Simulation summary

compound; method; result
Pnma GdScO3(100) on F-43m BP(110); r2SCAN+rVV10; "W_sep 1.80 J/m^2; minimum interfacial distance 1.46 Å; interface dipole potential step ΔV -2.10 eV"
orthorhombic Cr3C2(001) deposited on fcc Cu(110), fit 2; r2SCAN+rVV10; "W_sep 3.67 J/m^2; minimum interfacial distance 2.14 Å; contact potential difference V_CPD 0.241 eV"
orthorhombic V6Si5(011) deposited on B2 PrHg(110); r2SCAN+rVV10; "W_sep 2.31 J/m^2; minimum interfacial distance 2.56 Å; contact potential difference V_CPD 1.05 eV"
cubic BaMoO3(111) deposited on trigonal V6C5(0001); r2SCAN+rVV10; "W_sep 3.20 J/m^2; minimum interfacial distance 1.96 Å; contact potential difference V_CPD -1.63 eV"